Q: What does TASK give for interstitial oxygen near the interface between amorphous HfO2 and the underlying amorphous InGaZn4O7 (0.1 Å into the amorphous InGaZn4O7 from interface 2, bonded to 2 O at charge +2, bonded to 1 Ga + 1 Hf + 1 Zn at charge -2) (remark: one site in one model; a metastable level in HSE06; the glass itself may hold the carrier; not converged with the cell's size; the same calculation in HSE06 missed its lab check)?
A: The thermodynamic charge-state transition energy (+1/-2) measured from the valence band top of amorphous InGaZn4O7 is 0.80 eV and the thermodynamic charge-state transition energy (-1/-2) measured from the valence band top of amorphous InGaZn4O7 is 0.20 eV.

Q: What does TASK give for interstitial fluorine near the interface between amorphous Al2O3 and the underlying amorphous InGaZn4O7 (0.3 Å into the amorphous Al2O3 from interface 1, bonded to 2 Al at charge +3, bonded to 1 Al + 1 Zn at charge -1) (remark: one site in one model; one charge is only metastable; the glass itself may hold the carrier; includes a wider rearrangement of the stack; involves a charge at which the stack's own anions bond to each other; the defect moves or rebonds away from this site; not converged with the cell's size; its depth differs with its charge; the same calculation in HSE06 missed its lab check)?
A: The thermodynamic charge-state transition energy (+3/0) measured from the valence band top of amorphous InGaZn4O7 is -0.19 eV and the thermodynamic charge-state transition energy (+3/-1) measured from the valence band top of amorphous InGaZn4O7 is -0.14 eV.